Task: estimate the PBE result for ordered Ba<sub>0.5</sub>Sr<sub>0.5</sub>PbO<sub>3</sub> (space group P4/mmm) (remark: doubtful).
Answer: density of states within about 0.2 eV of the Fermi energy 0.170 states/eV per atom